Simulation summary

- Ru(C<sub>2</sub>H<sub>4</sub>NO<sub>2</sub>)(H<sub>2</sub>O)<sub>4</sub>²⁺ (aq), octahedral, doublet, ligand bound by 1 O on N and 1 carbonyl O, protonated at amide N; ligand, in any protonation state: acetohydroxamate: ωB97M-V/SMD//B3LYP-D4 with no outer waters Wiberg bond order from Ru to the ligand's O on N 0.71, Wiberg bond order from Ru to the ligand's carbonyl O 0.43, lowest Ru–OH2 Wiberg bond index 0.29, maximum ruthenium–water bond order (Wiberg) 0.37